{"formula": "I6O18Rb2Zr", "sg": "R-3, no. 148", "xc": "r2SCAN", "max. phonon frequency [1/cm]": 865, "average phonon frequency [1/cm]": 325, "TD derived from the average phonon frequency [K]": 623, "max. phononic bandgap width [1/cm]": 200, "zero-point vibrational energy [meV atom⁻¹]": 60.4, "heat capacity per unit mass at constant volume and 298 K [J/(g K)]": 0.403}
{"formula": "Ba(OH)2·3H2O", "sg": "Pnma, no. 62", "xc": "r²SCAN+rVV10", "max. phonon frequency [1/cm]": 3694, "highest Γ-point LO phonon wavenumber [1/cm]": 3694, "average phonon frequency [1/cm]": 1077, "TD derived from the average phonon frequency [K]": 2065, "max. phononic bandgap width [1/cm]": 1038, "zero-point vibrational energy [meV atom⁻¹]": 200.2}
{"formula": "BaIn2Te4", "sg": "Cccm, no. 66", "xc": "r²SCAN+rVV10", "max. phonon frequency [1/cm]": 196, "average phonon frequency [1/cm]": 98, "TD derived from the average phonon frequency [K]": 187, "max. phononic bandgap width [1/cm]": 0, "zero-point vibrational energy [meV atom⁻¹]": 18.2, "heat capacity per unit mass at constant volume and 298 K [J/(g K)]": 0.194}
{"formula": "CuInMo2O8", "sg": "C2/c, no. 15", "xc": "r2SCAN", "max. phonon frequency [1/cm]": 859, "average phonon frequency [1/cm]": 365, "TD derived from the average phonon frequency [K]": 701, "max. phononic bandgap width [1/cm]": 39, "zero-point vibrational energy [meV atom⁻¹]": 68.0, "heat capacity per unit mass at constant volume and 298 K [J/(g K)]": 0.454}
{"formula": "CoIn5La", "sg": "P4/mmm, no. 123", "xc": "r2SCAN", "max. phonon frequency [1/cm]": 186, "average phonon frequency [1/cm]": 111, "TD derived from the average phonon frequency [K]": 212, "max. phononic bandgap width [1/cm]": 0, "zero-point vibrational energy [meV atom⁻¹]": 20.6, "heat capacity per unit mass at constant volume and 298 K [J/(g K)]": 0.220}
{"formula": "Na2S·5H2O", "sg": "Cmcm", "xc": "r²SCAN+rVV10", "max. phonon frequency [1/cm]": 3596, "highest Γ-point LO phonon wavenumber [1/cm]": 3583, "average phonon frequency [1/cm]": 1042, "TD derived from the average phonon frequency [K]": 1999, "max. phononic bandgap width [1/cm]": 1601, "zero-point vibrational energy [meV atom⁻¹]": 193.7}
{"formula": "RuSSb", "sg": "P21/c, no. 14", "xc": "r2SCAN", "max. phonon frequency [1/cm]": 411, "highest Γ-point LO phonon wavenumber [1/cm]": 411, "average phonon frequency [1/cm]": 229, "TD derived from the average phonon frequency [K]": 440, "max. phononic bandgap width [1/cm]": 23, "zero-point vibrational energy [meV atom⁻¹]": 42.7}
{"formula": "O6RuSr2Zn", "sg": "C2/m, no. 12", "xc": "r2SCAN", "remark": "has imaginary modes; may be too low, without LO-TO splitting", "max. phonon frequency [1/cm]": 749}
{"formula": "O6SbTiY", "sg": "P-31c, no. 163", "xc": "r2SCAN", "max. phonon frequency [1/cm]": 731, "highest Γ-point LO phonon wavenumber [1/cm]": 731, "average phonon frequency [1/cm]": 379, "TD derived from the average phonon frequency [K]": 727, "max. phononic bandgap width [1/cm]": 15, "zero-point vibrational energy [meV atom⁻¹]": 70.4}
{"formula": "Hf3Mn2S8", "sg": "C2/m, no. 12", "xc": "r2SCAN", "max. phonon frequency [1/cm]": 383, "average phonon frequency [1/cm]": 200, "TD derived from the average phonon frequency [K]": 384, "max. phononic bandgap width [1/cm]": 8, "zero-point vibrational energy [meV atom⁻¹]": 37.2, "heat capacity per unit mass at constant volume and 298 K [J/(g K)]": 0.328}
{"formula": "CoK6Se4", "sg": "P63mc, no. 186", "xc": "r²SCAN+rVV10", "max. phonon frequency [1/cm]": 215, "highest Γ-point LO phonon wavenumber [1/cm]": 215, "average phonon frequency [1/cm]": 117, "TD derived from the average phonon frequency [K]": 225, "max. phononic bandgap width [1/cm]": 11, "zero-point vibrational energy [meV atom⁻¹]": 21.8}
{"formula": "Ba2MnS6Ti", "sg": "R-3m, no. 166", "xc": "r2SCAN", "remark": "has imaginary modes; may be too low, without LO-TO splitting", "max. phonon frequency [1/cm]": 382}
{"formula": "O6SrTeV", "sg": "P-31c, no. 163", "xc": "r2SCAN", "max. phonon frequency [1/cm]": 725, "average phonon frequency [1/cm]": 372, "TD derived from the average phonon frequency [K]": 713, "max. phononic bandgap width [1/cm]": 19, "zero-point vibrational energy [meV atom⁻¹]": 69.2, "heat capacity per unit mass at constant volume and 298 K [J/(g K)]": 0.462}
{"formula": "CrLa2O6", "sg": "C2/c, no. 15", "xc": "r2SCAN", "max. phonon frequency [1/cm]": 991, "highest Γ-point LO phonon wavenumber [1/cm]": 990, "average phonon frequency [1/cm]": 346, "TD derived from the average phonon frequency [K]": 663, "max. phononic bandgap width [1/cm]": 362, "zero-point vibrational energy [meV atom⁻¹]": 64.3}
{"formula": "C15 Co2Zr", "experimental value": "Debye temperature 420 K (from elastic constants)", "xc": "r2SCAN", "max. phonon frequency [1/cm]": 322, "average phonon frequency [1/cm]": 182, "TD derived from the average phonon frequency [K]": 350, "max. phononic bandgap width [1/cm]": 0, "zero-point vibrational energy [meV atom⁻¹]": 33.9, "heat capacity per unit mass at constant volume and 298 K [J/(g K)]": 0.333}
{"formula": "Al2GeTe", "sg": "I-42d, no. 122", "xc": "r²SCAN+rVV10", "max. phonon frequency [1/cm]": 404, "highest Γ-point LO phonon wavenumber [1/cm]": 404, "average phonon frequency [1/cm]": 204, "TD derived from the average phonon frequency [K]": 392, "max. phononic bandgap width [1/cm]": 49, "zero-point vibrational energy [meV atom⁻¹]": 38.0}
{"formula": "CaF6Mn", "sg": "R-3, no. 148", "xc": "r²SCAN+U", "max. phonon frequency [1/cm]": 716, "highest Γ-point LO phonon wavenumber [1/cm]": 716, "average phonon frequency [1/cm]": 309, "TD derived from the average phonon frequency [K]": 593, "max. phononic bandgap width [1/cm]": 138, "zero-point vibrational energy [meV atom⁻¹]": 57.5}
{"formula": "GaMgO4V", "sg": "P4122, no. 91", "xc": "r²SCAN+U", "max. phonon frequency [1/cm]": 743, "highest Γ-point LO phonon wavenumber [1/cm]": 741, "average phonon frequency [1/cm]": 403, "TD derived from the average phonon frequency [K]": 774, "max. phononic bandgap width [1/cm]": 11, "zero-point vibrational energy [meV atom⁻¹]": 75.0}
{"formula": "BrHK2O", "sg": "P21/m, no. 11", "xc": "r2SCAN", "max. phonon frequency [1/cm]": 3764, "highest Γ-point LO phonon wavenumber [1/cm]": 3764, "average phonon frequency [1/cm]": 431, "TD derived from the average phonon frequency [K]": 826, "max. phononic bandgap width [1/cm]": 3161, "zero-point vibrational energy [meV atom⁻¹]": 80.1}
{"formula": "Ba2O8Sn3", "sg": "C2/m, no. 12", "xc": "r2SCAN", "max. phonon frequency [1/cm]": 634, "highest Γ-point LO phonon wavenumber [1/cm]": 634, "average phonon frequency [1/cm]": 320, "TD derived from the average phonon frequency [K]": 615, "max. phononic bandgap width [1/cm]": 0, "zero-point vibrational energy [meV atom⁻¹]": 59.6}
{"formula": "ZnS", "sg": "P3m1", "experimental value": "ZnS (phase not stated): zone-centre LO phonon 43.6 meV, Debye temperature 315 K", "xc": "r2SCAN", "max. phonon frequency [1/cm]": 343, "highest Γ-point LO phonon wavenumber [1/cm]": 343, "average phonon frequency [1/cm]": 214, "TD derived from the average phonon frequency [K]": 410, "max. phononic bandgap width [1/cm]": 65, "zero-point vibrational energy [meV atom⁻¹]": 39.8}
{"formula": "Cs2Ni3S4", "sg": "P63/mmc, no. 194", "xc": "r²SCAN+rVV10", "max. phonon frequency [1/cm]": 381, "average phonon frequency [1/cm]": 203, "TD derived from the average phonon frequency [K]": 389, "max. phononic bandgap width [1/cm]": 21, "zero-point vibrational energy [meV atom⁻¹]": 37.7, "heat capacity per unit mass at constant volume and 298 K [J/(g K)]": 0.356}
{"formula": "InNbO4", "sg": "C2/m", "xc": "r2SCAN", "max. phonon frequency [1/cm]": 990, "highest Γ-point LO phonon wavenumber [1/cm]": 990, "average phonon frequency [1/cm]": 361, "TD derived from the average phonon frequency [K]": 692, "max. phononic bandgap width [1/cm]": 0, "zero-point vibrational energy [meV atom⁻¹]": 67.1}
{"formula": "HgCd7Te8", "sg": "F-43m", "xc": "r²SCAN+rVV10", "max. phonon frequency [1/cm]": 164, "highest Γ-point LO phonon wavenumber [1/cm]": 164, "average phonon frequency [1/cm]": 99, "TD derived from the average phonon frequency [K]": 190, "max. phononic bandgap width [1/cm]": 0, "zero-point vibrational energy [meV atom⁻¹]": 18.4}
{"formula": "CuLaMnSe3", "sg": "P21/m, no. 11", "xc": "r2SCAN", "max. phonon frequency [1/cm]": 208, "highest Γ-point LO phonon wavenumber [1/cm]": 202, "average phonon frequency [1/cm]": 123, "TD derived from the average phonon frequency [K]": 237, "max. phononic bandgap width [1/cm]": 0, "zero-point vibrational energy [meV atom⁻¹]": 23.0}
{"formula": "NH4NaPO3F·H2O", "sg": "Pc, no. 7", "xc": "r²SCAN+rVV10", "max. phonon frequency [1/cm]": 3614, "highest Γ-point LO phonon wavenumber [1/cm]": 3614, "average phonon frequency [1/cm]": 997, "TD derived from the average phonon frequency [K]": 1913, "max. phononic bandgap width [1/cm]": 1295, "zero-point vibrational energy [meV atom⁻¹]": 185.5}
{"formula": "Cl4CrLi", "sg": "Imma, no. 74", "xc": "r²SCAN+U", "max. phonon frequency [1/cm]": 398, "highest Γ-point LO phonon wavenumber [1/cm]": 398, "average phonon frequency [1/cm]": 211, "TD derived from the average phonon frequency [K]": 406, "max. phononic bandgap width [1/cm]": 0, "zero-point vibrational energy [meV atom⁻¹]": 39.3}
{"formula": "Al2Co3Ga", "sg": "P4/mmm, no. 123", "xc": "r2SCAN", "max. phonon frequency [1/cm]": 419, "average phonon frequency [1/cm]": 254, "TD derived from the average phonon frequency [K]": 486, "max. phononic bandgap width [1/cm]": 0, "zero-point vibrational energy [meV atom⁻¹]": 47.2, "heat capacity per unit mass at constant volume and 298 K [J/(g K)]": 0.437}
{"formula": "Ca2H6Ru", "sg": "Fm-3m, no. 225", "xc": "r2SCAN", "max. phonon frequency [1/cm]": 1860, "average phonon frequency [1/cm]": 778, "TD derived from the average phonon frequency [K]": 1493, "max. phononic bandgap width [1/cm]": 661, "zero-point vibrational energy [meV atom⁻¹]": 144.7, "heat capacity per unit mass at constant volume and 298 K [J/(g K)]": 0.579}
{"formula": "CuF5Sn", "sg": "C2/c, no. 15", "xc": "r2SCAN", "remark": "may be too low, without LO-TO splitting", "max. phonon frequency [1/cm]": 584}
{"formula": "In3Se3Te", "sg": "R-3, no. 148", "xc": "r²SCAN+rVV10", "remark": "may be too low, without LO-TO splitting", "max. phonon frequency [1/cm]": 206}
{"formula": "O2SSr2TeZn2", "sg": "P3m1, no. 156", "xc": "r2SCAN", "max. phonon frequency [1/cm]": 601, "highest Γ-point LO phonon wavenumber [1/cm]": 601, "average phonon frequency [1/cm]": 204, "TD derived from the average phonon frequency [K]": 392, "max. phononic bandgap width [1/cm]": 126, "zero-point vibrational energy [meV atom⁻¹]": 38.0}